{"formula": "Cs-Ag compound Cs₂Ag", "sg": "P4₂/mnm, #136", "xc": "r2SCAN meta-GGA", "ΔH_f [eV/atom]": 0.1}
{"formula": "Ti₆N₇ (titanium nitride)", "sg": "R3̄, #148", "xc": "r2SCAN meta-GGA", "density ρ [g/cm³]": 4.94, "formation energy with respect to competing phases [meV/atom]": 4, "E_coh [eV/atom]": 6.57, "DOS at the Fermi level [per eV per atom]": 0.33}